Computed values

r²SCAN predicts that Mg1 Ni2 V1 [P4/mmm, #123] has a largest sphere-integrated spin magnetic moment of 0.61 μB.